[optPBE-vdW] hexagonal LiBeP in P6_3/mmc, hexagonal: theoretical energy band gap = 1.62 eV